Relaxed structures from a DFT study of the reaction O-H* + Sn(dmamp)2 → O-Sn(dmamp)* + Hdmamp (first ligand exchange; dmamp = 1-dimethylamino-2-methyl-2-propoxo) on hydroxylated rutile SnO2(110), with 4.7 terminal OH and 4.7 bridging OH per nm²

They can include metastable forms and reference structures, such as a clean host or a free molecule. Learned potentials proposed many of the starting structures, and made any amorphous part.

A slab (C12H52N2O110Sn49), relaxed in r2SCAN+rVV10 with the first 90 atoms held:
225
Lattice="11.7086 0 0 4.0184 10.9974 0 0 0 35" pbc="T T F"
H 0.828 0.143 6.003
H 3.453 1.976 6.006
H 6.062 3.806 6
H 8.692 5.643 6.003
H 11.317 7.475 6.007
H 13.927 9.304 6.001
O 2.922 1.295 6.444
O 5.537 3.125 6.444
O 8.164 4.962 6.444
O 10.786 6.794 6.445
O 13.402 8.622 6.445
O 4.319 10.459 6.444
H 6.565 1.755 6.693
H 9.187 3.588 6.692
H 11.807 5.422 6.694
H 2.718 7.256 6.695
H 5.341 9.089 6.694
H 7.963 10.921 6.693
O 7.095 1.01 7.107
O 9.716 2.843 7.107
O 12.337 4.676 7.109
O 3.249 6.51 7.108
O 5.871 8.343 7.108
O 8.492 10.176 7.108
O 9.669 0.12 8.24
O 12.29 1.953 8.241
O 3.202 3.786 8.242
O 5.824 5.619 8.24
O 8.445 7.452 8.241
O 11.066 9.284 8.242
Sn 2.659 1.777 8.392
Sn 5.279 3.61 8.392
Sn 7.901 5.443 8.391
Sn 10.522 7.275 8.392
Sn 13.143 9.109 8.392
Sn 4.056 10.942 8.392
Sn 8.5 1.793 8.464
Sn 11.122 3.626 8.466
Sn 2.034 5.459 8.466
Sn 4.655 7.292 8.465
Sn 7.277 9.125 8.466
Sn 9.898 10.958 8.466
O 4.719 1.633 8.638
O 7.339 3.466 8.635
O 9.961 5.299 8.638
O 12.582 7.132 8.639
O 3.494 8.965 8.635
O 6.116 10.798 8.637
O 7.262 0.776 9.745
O 9.883 2.609 9.745
O 12.504 4.442 9.746
O 3.417 6.274 9.745
O 6.038 8.107 9.745
O 8.659 9.94 9.746
O 11.658 0.071 10.449
O 2.571 1.904 10.45
O 5.192 3.738 10.449
O 7.813 5.571 10.449
O 10.434 7.403 10.45
O 13.055 9.236 10.45
Sn 1.314 0.911 11.747
O 5.114 1.058 11.712
Sn 3.936 2.744 11.747
O 7.735 2.891 11.712
Sn 6.556 4.577 11.747
O 10.356 4.724 11.713
Sn 9.178 6.41 11.747
O 12.977 6.557 11.713
Sn 11.799 8.243 11.747
O 3.89 8.39 11.713
Sn 14.42 10.076 11.748
O 6.511 10.223 11.714
Sn 7.173 0.905 11.802
Sn 9.794 2.737 11.802
Sn 12.415 4.57 11.802
Sn 3.328 6.403 11.802
Sn 5.949 8.236 11.802
Sn 8.57 10.069 11.802
O 9.226 0.759 11.857
O 11.847 2.592 11.857
O 2.76 4.425 11.857
O 5.381 6.258 11.858
O 8.002 8.091 11.858
O 10.623 9.924 11.857
O 2.657 1.782 13.054
O 5.278 3.615 13.054
O 7.899 5.448 13.054
O 10.52 7.281 13.055
O 13.141 9.114 13.055
O 4.054 10.947 13.054
O 7.129 0.983 13.853
O 9.751 2.812 13.865
O 12.365 4.636 13.867
O 3.281 6.472 13.866
O 5.894 8.304 13.865
O 8.511 10.139 13.855
Sn 5.842 0.015 15.123
Sn 11.695 0.014 15.097
O 9.641 0.167 15.089
Sn 2.605 1.849 15.091
O 12.259 1.993 15.095
Sn 5.232 3.686 15.089
O 3.176 3.827 15.101
Sn 7.856 5.518 15.1
O 5.803 5.667 15.1
Sn 10.471 7.348 15.099
O 8.418 7.5 15.083
Sn 13.091 9.182 15.094
O 11.033 9.331 15.081
O 4.667 1.697 15.23
Sn 8.474 1.852 15.151
O 7.291 3.533 15.236
Sn 11.087 3.678 15.175
O 9.911 5.365 15.238
Sn 13.705 5.511 15.163
O 12.526 7.198 15.24
Sn 4.622 7.346 15.172
O 3.441 9.029 15.238
Sn 7.237 9.174 15.151
O 6.063 10.86 15.236
O 7.192 0.857 16.462
O 9.808 2.692 16.511
O 12.446 4.514 16.498
O 3.365 6.352 16.484
O 5.997 8.212 16.51
O 8.602 10.038 16.477
O 11.615 0.128 17.196
O 2.528 1.937 17.181
O 5.17 3.787 17.175
O 7.785 5.649 17.2
O 10.358 7.491 17.197
O 12.986 9.326 17.181
O 12.94 6.613 18.311
O 3.865 8.465 18.343
O 5.078 1.128 18.444
Sn 3.887 2.818 18.406
O 7.659 2.933 18.429
Sn 6.523 4.647 18.44
O 10.305 4.78 18.397
Sn 11.773 8.269 18.436
Sn 14.383 10.108 18.449
Sn 7.136 0.949 18.473
Sn 1.261 0.965 18.455
Sn 12.364 4.633 18.545
Sn 3.282 6.47 18.523
Sn 9.151 6.458 18.49
Sn 8.552 10.132 18.492
O 6.504 10.303 18.51
Sn 9.738 2.794 18.564
Sn 5.909 8.296 18.56
O 2.73 4.463 18.718
O 5.352 6.293 18.701
O 9.177 0.774 18.766
O 11.808 2.625 18.755
O 8 8.156 18.836
O 10.605 9.966 18.806
O 2.664 1.779 19.824
O 5.264 3.633 19.841
O 13.191 9.005 19.819
O 7.902 5.42 19.871
O 10.582 7.229 19.862
O 4.057 10.919 19.872
H 3.206 1.059 20.212
H 5.799 2.901 20.212
H 11.115 6.464 20.241
H 13.721 8.236 20.204
H 8.406 4.662 20.275
H 4.559 10.2 20.315
O 12.093 5.069 20.531
O 2.96 6.872 20.51
O 9.321 3.132 20.555
O 5.541 8.562 20.569
O 6.792 1.4 20.656
O 8.46 10.813 20.742
H 3.79 7.258 20.838
H 12.929 5.437 20.857
H 7.571 1.91 20.967
H 10.135 3.38 21.013
H 6.238 8.153 21.094
H 7.923 10.18 21.245
H 12.601 10.522 21.187
H 8.741 8.279 21.474
H 2.502 2.931 21.638
H 10.956 8.952 21.702
H 4.066 3.705 21.789
C 12.745 10.741 22.237
Sn 5.64 0.708 22.271
C 3.27 3.224 22.345
H 2.163 0.829 22.385
H 9.016 0.786 22.365
H 9.268 6.976 22.508
C 8.788 7.958 22.515
H 5.629 4.492 22.605
H 13.544 10.092 22.614
C 10.991 9.121 22.783
H 7.777 7.842 22.916
N 11.5 10.494 22.987
N 3.754 2.02 23.078
H 2.85 3.931 23.068
H 11.688 8.389 23.209
C 2.589 1.146 23.337
O 6.524 2.162 23.34
C 9.565 8.948 23.386
O 8.892 10.206 23.414
C 5.857 4.439 23.667
H 6.877 4.807 23.792
H 2.902 0.274 23.905
H 1.824 1.707 23.886
C 5.791 3.004 24.201
H 5.181 5.106 24.208
C 4.372 2.42 24.357
C 11.759 10.774 24.411
H 8.235 0.739 24.492
H 10.054 7.402 24.823
C 9.587 8.39 24.811
H 12.398 9.985 24.824
H 3.712 3.123 24.879
H 4.458 1.511 24.96
H 10.824 10.815 24.962
H 8.559 8.286 25.163
H 7.474 3.295 25.511
H 10.119 9.03 25.511
C 6.434 2.975 25.59
H 6.41 1.971 26.014
H 5.917 3.654 26.273

A slab (C12H52N2O110Sn49), relaxed in r2SCAN+rVV10 with the first 90 atoms held:
225
Lattice="11.7086 0 0 4.0184 10.9974 0 0 0 35" pbc="T T F"
H 0.828 0.143 6.003
H 3.453 1.976 6.006
H 6.062 3.806 6
H 8.692 5.643 6.003
H 11.317 7.475 6.007
H 13.927 9.304 6.001
O 2.922 1.295 6.444
O 5.537 3.125 6.444
O 8.164 4.962 6.444
O 10.786 6.794 6.445
O 13.402 8.622 6.445
O 4.319 10.459 6.444
H 6.565 1.755 6.693
H 9.187 3.588 6.692
H 11.807 5.422 6.694
H 2.718 7.256 6.695
H 5.341 9.089 6.694
H 7.963 10.921 6.693
O 7.095 1.01 7.107
O 9.716 2.843 7.107
O 12.337 4.676 7.109
O 3.249 6.51 7.108
O 5.871 8.343 7.108
O 8.492 10.176 7.108
O 9.669 0.12 8.24
O 12.29 1.953 8.241
O 3.202 3.786 8.242
O 5.824 5.619 8.24
O 8.445 7.452 8.241
O 11.066 9.284 8.242
Sn 2.659 1.777 8.392
Sn 5.279 3.61 8.392
Sn 7.901 5.443 8.391
Sn 10.522 7.275 8.392
Sn 13.143 9.109 8.392
Sn 4.056 10.942 8.392
Sn 8.5 1.793 8.464
Sn 11.122 3.626 8.466
Sn 2.034 5.459 8.466
Sn 4.655 7.292 8.465
Sn 7.277 9.125 8.466
Sn 9.898 10.958 8.466
O 4.719 1.633 8.638
O 7.339 3.466 8.635
O 9.961 5.299 8.638
O 12.582 7.132 8.639
O 3.494 8.965 8.635
O 6.116 10.798 8.637
O 7.262 0.776 9.745
O 9.883 2.609 9.745
O 12.504 4.442 9.746
O 3.417 6.274 9.745
O 6.038 8.107 9.745
O 8.659 9.94 9.746
O 11.658 0.071 10.449
O 2.571 1.904 10.45
O 5.192 3.738 10.449
O 7.813 5.571 10.449
O 10.434 7.403 10.45
O 13.055 9.236 10.45
Sn 1.314 0.911 11.747
O 5.114 1.058 11.712
Sn 3.936 2.744 11.747
O 7.735 2.891 11.712
Sn 6.556 4.577 11.747
O 10.356 4.724 11.713
Sn 9.178 6.41 11.747
O 12.977 6.557 11.713
Sn 11.799 8.243 11.747
O 3.89 8.39 11.713
Sn 14.42 10.076 11.748
O 6.511 10.223 11.714
Sn 7.173 0.905 11.802
Sn 9.794 2.737 11.802
Sn 12.415 4.57 11.802
Sn 3.328 6.403 11.802
Sn 5.949 8.236 11.802
Sn 8.57 10.069 11.802
O 9.226 0.759 11.857
O 11.847 2.592 11.857
O 2.76 4.425 11.857
O 5.381 6.258 11.858
O 8.002 8.091 11.858
O 10.623 9.924 11.857
O 2.657 1.782 13.054
O 5.278 3.615 13.054
O 7.899 5.448 13.054
O 10.52 7.281 13.055
O 13.141 9.114 13.055
O 4.054 10.947 13.054
O 7.128 0.981 13.858
O 9.749 2.809 13.867
O 12.365 4.635 13.865
O 3.281 6.472 13.864
O 5.895 8.303 13.863
O 8.515 10.14 13.856
Sn 5.846 0.016 15.131
Sn 11.693 0.013 15.092
O 9.638 0.166 15.081
Sn 2.607 1.85 15.085
O 12.257 1.993 15.099
Sn 5.234 3.686 15.092
O 3.18 3.829 15.1
Sn 7.854 5.516 15.104
O 5.803 5.666 15.096
Sn 10.471 7.349 15.097
O 8.416 7.497 15.092
Sn 7.237 9.175 15.15
Sn 13.093 9.183 15.095
O 11.037 9.333 15.084
O 4.669 1.698 15.232
Sn 8.47 1.849 15.155
O 7.292 3.531 15.236
Sn 11.084 3.676 15.174
O 9.909 5.364 15.238
Sn 13.708 5.511 15.161
O 12.529 7.199 15.24
Sn 4.622 7.345 15.17
O 3.44 9.027 15.232
O 6.062 10.86 15.233
O 7.189 0.872 16.488
O 9.796 2.689 16.517
O 12.447 4.517 16.485
O 3.37 6.348 16.489
O 5.991 8.205 16.501
O 8.608 10.037 16.471
O 11.597 0.126 17.183
O 2.54 1.941 17.166
O 5.188 3.784 17.184
O 7.776 5.625 17.21
O 10.368 7.49 17.19
O 12.992 9.34 17.184
O 12.935 6.605 18.308
Sn 1.262 0.962 18.42
Sn 3.889 2.815 18.4
O 10.292 4.778 18.358
Sn 11.786 8.268 18.427
O 3.856 8.451 18.355
O 6.502 10.306 18.427
Sn 7.126 0.943 18.509
O 5.067 1.112 18.475
O 7.658 2.922 18.546
Sn 6.522 4.644 18.476
Sn 12.364 4.635 18.526
Sn 3.288 6.467 18.531
Sn 9.153 6.459 18.474
Sn 5.909 8.308 18.549
Sn 8.544 10.114 18.487
Sn 14.389 10.116 18.466
Sn 9.752 2.797 18.569
O 11.828 2.627 18.696
O 2.73 4.461 18.711
O 5.361 6.306 18.745
O 9.173 0.782 18.834
O 7.993 8.143 18.777
O 10.598 9.955 18.797
O 2.657 1.773 19.812
O 5.243 3.626 19.84
O 13.22 9.011 19.813
O 7.915 5.439 19.887
O 10.577 7.235 19.855
O 4.085 10.93 19.851
H 3.17 1.021 20.175
H 11.115 6.478 20.235
H 13.756 8.247 20.197
H 4.621 10.184 20.245
H 5.714 2.875 20.26
H 8.415 4.725 20.341
O 12.113 5.071 20.514
O 2.981 6.888 20.516
O 5.681 8.815 20.532
O 9.644 3.237 20.575
O 8.238 10.581 20.718
H 11.455 4.435 20.841
O 6.462 1.268 20.864
H 2.356 6.228 20.855
H 5.149 8.137 20.972
H 11.145 9.425 21
H 7.517 9.991 21.02
H 9.754 2.436 21.099
H 7.149 1.75 21.35
H 2.862 3.317 21.375
H 12.327 10.444 21.829
C 11.659 9.592 21.938
H 1.759 1.42 21.964
H 4.417 3.769 22.066
H 9.547 8.358 22.102
H 7.252 8.16 22.245
H 12.244 8.705 22.196
C 3.421 3.413 22.299
Sn 5.162 0.511 22.367
H 2.916 4.135 22.95
C 2.105 1.525 22.99
N 3.472 2.099 22.987
N 10.66 9.865 22.982
C 9.773 8.687 23.12
C 7.394 8.038 23.319
H 5.739 4.36 23.367
H 2.121 0.557 23.484
H 1.43 2.211 23.515
H 7.686 7.001 23.507
O 6.153 1.773 23.587
H 10.32 7.877 23.615
O 8.064 10.341 23.596
H 6.438 8.224 23.814
C 8.451 9.004 23.857
H 8.042 0.003 24.052
C 11.359 10.191 24.237
C 3.92 2.277 24.387
C 5.847 4.003 24.389
C 5.44 2.535 24.539
H 11.896 9.303 24.588
H 6.899 4.105 24.661
H 3.348 3.094 24.843
H 3.678 1.347 24.902
H 5.257 4.646 25.047
H 10.656 10.523 24.991
C 8.543 8.815 25.375
H 8.833 7.791 25.622
H 7.561 9.007 25.81
H 9.252 9.496 25.842
C 5.819 2.078 25.951
H 5.531 1.037 26.111
H 6.896 2.174 26.091
H 5.317 2.689 26.706

A slab (C12H52N2O110Sn49), relaxed in r2SCAN+rVV10 with the first 90 atoms held:
225
Lattice="11.7086 0 0 4.0184 10.9974 0 0 0 35" pbc="T T F"
H 0.828 0.143 6.003
H 3.453 1.976 6.006
H 6.062 3.806 6
H 8.692 5.643 6.003
H 11.317 7.475 6.007
H 13.927 9.304 6.001
O 2.922 1.295 6.444
O 5.537 3.125 6.444
O 8.164 4.962 6.444
O 10.786 6.794 6.445
O 13.402 8.622 6.445
O 4.319 10.459 6.444
H 6.565 1.755 6.693
H 9.187 3.588 6.692
H 11.807 5.422 6.694
H 2.718 7.256 6.695
H 5.341 9.089 6.694
H 7.963 10.921 6.693
O 7.095 1.01 7.107
O 9.716 2.843 7.107
O 12.337 4.676 7.109
O 3.249 6.51 7.108
O 5.871 8.343 7.108
O 8.492 10.176 7.108
O 9.669 0.12 8.24
O 12.29 1.953 8.241
O 3.202 3.786 8.242
O 5.824 5.619 8.24
O 8.445 7.452 8.241
O 11.066 9.284 8.242
Sn 2.659 1.777 8.392
Sn 5.279 3.61 8.392
Sn 7.901 5.443 8.391
Sn 10.522 7.275 8.392
Sn 13.143 9.109 8.392
Sn 4.056 10.942 8.392
Sn 8.5 1.793 8.464
Sn 11.122 3.626 8.466
Sn 2.034 5.459 8.466
Sn 4.655 7.292 8.465
Sn 7.277 9.125 8.466
Sn 9.898 10.958 8.466
O 4.719 1.633 8.638
O 7.339 3.466 8.635
O 9.961 5.299 8.638
O 12.582 7.132 8.639
O 3.494 8.965 8.635
O 6.116 10.798 8.637
O 7.262 0.776 9.745
O 9.883 2.609 9.745
O 12.504 4.442 9.746
O 3.417 6.274 9.745
O 6.038 8.107 9.745
O 8.659 9.94 9.746
O 11.658 0.071 10.449
O 2.571 1.904 10.45
O 5.192 3.738 10.449
O 7.813 5.571 10.449
O 10.434 7.403 10.45
O 13.055 9.236 10.45
Sn 1.314 0.911 11.747
O 5.114 1.058 11.712
Sn 3.936 2.744 11.747
O 7.735 2.891 11.712
Sn 6.556 4.577 11.747
O 10.356 4.724 11.713
Sn 9.178 6.41 11.747
O 12.977 6.557 11.713
Sn 11.799 8.243 11.747
O 3.89 8.39 11.713
Sn 14.42 10.076 11.748
O 6.511 10.223 11.714
Sn 7.173 0.905 11.802
Sn 9.794 2.737 11.802
Sn 12.415 4.57 11.802
Sn 3.328 6.403 11.802
Sn 5.949 8.236 11.802
Sn 8.57 10.069 11.802
O 9.226 0.759 11.857
O 11.847 2.592 11.857
O 2.76 4.425 11.857
O 5.381 6.258 11.858
O 8.002 8.091 11.858
O 10.623 9.924 11.857
O 2.657 1.782 13.054
O 5.278 3.615 13.054
O 7.899 5.448 13.054
O 10.52 7.281 13.055
O 13.141 9.114 13.055
O 4.054 10.947 13.054
O 7.13 0.984 13.858
O 9.748 2.809 13.869
O 12.363 4.634 13.866
O 3.279 6.473 13.864
O 5.896 8.307 13.862
O 8.515 10.142 13.855
Sn 5.847 0.018 15.129
Sn 11.694 0.014 15.093
O 9.64 0.166 15.085
Sn 2.606 1.851 15.086
O 12.257 1.994 15.098
Sn 5.235 3.689 15.092
O 3.18 3.83 15.099
Sn 7.854 5.517 15.103
O 5.803 5.669 15.09
Sn 10.472 7.349 15.097
O 8.416 7.499 15.089
Sn 13.093 9.183 15.095
O 11.037 9.332 15.084
O 4.669 1.701 15.238
Sn 8.471 1.85 15.163
O 7.291 3.532 15.238
Sn 11.082 3.676 15.178
O 9.909 5.365 15.237
Sn 13.706 5.51 15.16
O 12.53 7.199 15.24
Sn 4.623 7.346 15.162
O 3.442 9.028 15.235
Sn 7.238 9.176 15.15
O 6.063 10.861 15.231
O 7.188 0.865 16.485
O 9.799 2.692 16.522
O 12.448 4.517 16.489
O 3.378 6.351 16.485
O 5.987 8.202 16.503
O 8.61 10.036 16.466
O 11.605 0.125 17.185
O 2.53 1.949 17.167
O 5.179 3.808 17.185
O 7.769 5.639 17.206
O 10.369 7.485 17.189
O 13 9.33 17.184
O 12.95 6.616 18.306
Sn 1.258 0.972 18.428
Sn 3.893 2.813 18.393
O 10.308 4.786 18.358
Sn 11.782 8.267 18.424
O 3.865 8.452 18.395
O 6.502 10.314 18.418
Sn 7.127 0.943 18.51
O 5.068 1.116 18.456
O 7.648 2.922 18.499
Sn 12.361 4.635 18.532
Sn 6.527 4.65 18.476
Sn 3.286 6.461 18.519
Sn 9.153 6.457 18.479
Sn 5.918 8.317 18.55
Sn 8.547 10.118 18.48
Sn 14.39 10.121 18.461
Sn 9.736 2.8 18.582
O 11.811 2.63 18.731
O 2.731 4.455 18.696
O 9.171 0.779 18.798
O 5.358 6.315 18.808
O 7.999 8.146 18.766
O 10.6 9.953 18.791
O 2.66 1.774 19.81
O 5.254 3.623 19.844
O 13.217 9.017 19.812
O 7.926 5.419 19.878
O 10.576 7.239 19.858
O 4.08 10.933 19.852
H 3.174 1.024 20.174
H 5.754 2.878 20.24
H 11.1 6.47 20.238
H 13.732 8.268 20.218
H 8.45 4.662 20.274
H 4.607 10.205 20.27
O 12.083 5.065 20.514
O 2.857 6.751 20.524
O 5.798 8.873 20.546
O 9.409 3.217 20.56
O 8.284 10.617 20.7
O 6.569 1.283 20.762
H 12.914 5.467 20.818
H 10.241 3.523 20.949
H 3.662 6.727 21.05
H 11.262 9.495 21.032
H 7.559 10.034 21.016
H 5.567 8.134 21.117
H 7.305 1.744 21.203
H 2.668 3.328 21.34
H 12.426 10.57 21.816
H 4.232 3.924 21.871
C 11.771 9.714 21.961
H 1.773 1.381 22.069
C 3.294 3.503 22.207
H 9.692 8.448 22.164
Sn 5.236 0.606 22.299
H 7.449 8.21 22.273
H 12.368 8.847 22.261
H 5.835 4.381 22.811
N 3.5 2.224 22.932
H 2.787 4.206 22.878
N 10.762 10.013 22.988
C 2.171 1.578 23.063
C 9.903 8.824 23.169
C 7.534 8.144 23.358
O 6.242 1.904 23.453
H 2.271 0.65 23.618
H 1.488 2.264 23.577
H 7.819 7.119 23.611
O 8.163 10.464 23.58
H 10.463 8.046 23.701
H 6.56 8.355 23.803
C 5.939 4.231 23.883
C 8.568 9.142 23.883
H 8.12 0.215 24.021
H 6.99 4.397 24.127
C 11.443 10.405 24.236
C 4.05 2.492 24.278
C 5.563 2.805 24.299
H 5.341 4.98 24.409
H 11.984 9.539 24.633
H 3.484 3.307 24.744
H 3.895 1.581 24.859
H 10.726 10.763 24.965
C 8.645 9 25.406
C 6.034 2.583 25.74
H 8.968 7.995 25.688
H 7.116 2.707 25.789
H 7.652 9.171 25.825
H 9.325 9.721 25.857
H 5.78 1.577 26.08
H 5.572 3.304 26.419

A slab (C12H52N2O110Sn49), relaxed in r2SCAN+rVV10 with the first 90 atoms held:
225
Lattice="11.7086 0 0 4.0184 10.9974 0 0 0 35" pbc="T T F"
H 0.828 0.143 6.003
H 3.453 1.976 6.006
H 6.062 3.806 6
H 8.692 5.643 6.003
H 11.317 7.475 6.007
H 13.927 9.304 6.001
O 2.922 1.295 6.444
O 5.537 3.125 6.444
O 8.164 4.962 6.444
O 10.786 6.794 6.445
O 13.402 8.622 6.445
O 4.319 10.459 6.444
H 6.565 1.755 6.693
H 9.187 3.588 6.692
H 11.807 5.422 6.694
H 2.718 7.256 6.695
H 5.341 9.089 6.694
H 7.963 10.921 6.693
O 7.095 1.01 7.107
O 9.716 2.843 7.107
O 12.337 4.676 7.109
O 3.249 6.51 7.108
O 5.871 8.343 7.108
O 8.492 10.176 7.108
O 9.669 0.12 8.24
O 12.29 1.953 8.241
O 3.202 3.786 8.242
O 5.824 5.618 8.24
O 8.445 7.452 8.241
O 11.066 9.284 8.242
Sn 2.659 1.777 8.392
Sn 5.279 3.61 8.392
Sn 7.901 5.443 8.391
Sn 10.522 7.275 8.392
Sn 13.143 9.109 8.392
Sn 4.056 10.942 8.392
Sn 8.5 1.793 8.464
Sn 11.122 3.626 8.466
Sn 2.034 5.459 8.466
Sn 4.655 7.292 8.465
Sn 7.277 9.125 8.466
Sn 9.898 10.958 8.466
O 4.719 1.633 8.638
O 7.339 3.466 8.635
O 9.961 5.299 8.638
O 12.582 7.132 8.638
O 3.494 8.965 8.635
O 6.116 10.798 8.637
O 7.262 0.776 9.745
O 9.883 2.609 9.745
O 12.504 4.442 9.746
O 3.417 6.274 9.746
O 6.038 8.107 9.745
O 8.659 9.94 9.746
O 11.658 0.071 10.449
O 2.571 1.904 10.45
O 5.192 3.738 10.449
O 7.813 5.57 10.449
O 10.434 7.403 10.45
O 13.056 9.236 10.45
Sn 1.314 0.911 11.747
O 5.114 1.058 11.712
Sn 3.936 2.744 11.747
O 7.735 2.891 11.712
Sn 6.556 4.577 11.747
O 10.356 4.724 11.713
Sn 9.178 6.41 11.747
O 12.977 6.557 11.713
Sn 11.799 8.243 11.747
O 3.89 8.39 11.713
Sn 14.42 10.076 11.748
O 6.511 10.223 11.714
Sn 7.173 0.904 11.802
Sn 9.794 2.737 11.802
Sn 12.415 4.57 11.802
Sn 3.328 6.403 11.802
Sn 5.949 8.236 11.802
Sn 8.57 10.069 11.802
O 9.226 0.759 11.857
O 11.847 2.592 11.857
O 2.76 4.425 11.858
O 5.381 6.258 11.858
O 8.002 8.091 11.858
O 10.623 9.924 11.857
O 2.657 1.782 13.054
O 5.278 3.615 13.054
O 7.899 5.448 13.054
O 10.52 7.28 13.054
O 13.141 9.114 13.054
O 4.054 10.947 13.054
O 9.741 2.81 13.849
O 12.362 4.644 13.847
O 3.278 6.479 13.848
O 7.122 0.976 13.851
O 5.899 8.31 13.85
O 8.52 10.141 13.852
O 9.643 0.166 15.047
O 12.263 2 15.043
O 3.174 3.831 15.042
O 5.796 5.665 15.046
O 8.418 7.497 15.049
O 11.037 9.331 15.041
Sn 11.696 0.022 15.097
Sn 2.608 1.853 15.1
Sn 5.226 3.687 15.099
Sn 7.848 5.519 15.096
Sn 13.707 5.512 15.148
Sn 10.47 7.353 15.098
Sn 13.089 9.186 15.097
Sn 5.845 0.015 15.16
O 4.667 1.7 15.195
Sn 8.463 1.845 15.158
O 7.286 3.532 15.194
Sn 11.086 3.679 15.153
O 9.908 5.366 15.198
O 12.529 7.198 15.194
Sn 4.622 7.348 15.158
O 3.441 9.033 15.197
Sn 7.243 9.178 15.16
O 6.064 10.864 15.195
O 3.363 6.344 16.447
O 7.216 0.843 16.463
O 9.834 2.681 16.453
O 12.453 4.518 16.454
O 5.988 8.185 16.46
O 8.61 10.016 16.464
O 11.61 0.159 17.154
O 2.519 1.98 17.158
O 5.132 3.818 17.157
O 7.758 5.644 17.152
O 10.381 7.492 17.157
O 12.988 9.319 17.154
O 3.831 8.448 18.235
O 5.078 1.134 18.26
O 7.682 2.957 18.256
O 10.305 4.788 18.266
O 12.924 6.623 18.278
O 6.461 10.286 18.281
Sn 1.283 0.964 18.444
Sn 3.901 2.795 18.441
Sn 6.517 4.63 18.431
Sn 9.139 6.46 18.421
Sn 11.762 8.298 18.443
Sn 14.392 10.126 18.414
Sn 7.121 0.984 18.527
Sn 9.743 2.812 18.505
Sn 12.365 4.644 18.509
Sn 3.278 6.475 18.497
Sn 5.896 8.313 18.524
Sn 8.517 10.147 18.521
O 9.2 0.8 18.679
O 11.817 2.637 18.679
O 2.731 4.472 18.673
O 5.35 6.3 18.658
O 7.972 8.133 18.673
O 10.595 9.974 18.721
O 2.69 1.741 19.795
O 5.304 3.59 19.799
O 7.927 5.41 19.792
O 10.541 7.228 19.787
O 13.187 9.075 19.784
O 4.091 10.892 19.788
H 3.225 0.965 20.18
H 5.851 2.854 20.211
H 8.464 4.658 20.188
H 11.077 6.482 20.198
H 13.715 8.32 20.186
H 4.616 10.127 20.19
O 8.108 10.613 20.428
O 6.928 1.557 20.474
O 9.454 3.279 20.46
O 12.098 5.124 20.466
O 3.025 6.97 20.458
O 5.51 8.722 20.469
H 8.816 2.64 20.815
H 4.875 8.059 20.784
H 11.575 4.435 20.899
H 2.5 6.287 20.901
H 6.497 0.962 21.114
H 8.836 10.714 21.078
H 8.294 8.006 21.348
H 9.646 0.268 21.393
H 9.019 6.65 22.241
H 14.415 9.882 22.195
C 8.337 7.5 22.311
C 14.035 10.891 22.347
H 3.266 0.994 22.354
H 8.097 1.657 22.538
Sn 11.034 9.269 22.545
H 7.395 9.683 22.476
H 7.333 7.132 22.553
O 9.777 10.959 22.639
H 10.845 0.536 22.675
H 13.648 8.071 22.88
C 3.751 1.101 23.324
H 4.309 2.039 23.335
N 8.822 8.43 23.346
N 12.944 10.896 23.325
C 7.941 9.619 23.418
C 8.459 1.278 23.492
C 8.72 10.937 23.601
H 9.272 1.924 23.852
C 13.76 7.884 23.95
H 2.974 1.156 24.091
H 13.426 6.862 24.138
H 7.633 1.304 24.198
H 3.114 7.955 24.195
H 7.211 9.491 24.226
O 11.553 8.74 24.465
H 9.613 6.91 24.558
C 8.89 7.72 24.63
C 13.342 10.321 24.621
C 12.916 8.848 24.793
H 14.423 10.444 24.778
H 7.903 7.309 24.881
C 5.269 0.092 25.015
H 5.686 1.094 25.133
H 10.076 10.362 25.21
H 9.223 8.391 25.415
H 12.825 10.882 25.402
H 8.498 10.968 25.761
C 13.072 8.486 26.269
H 12.769 7.45 26.424
H 14.107 8.599 26.604
H 12.433 9.126 26.879
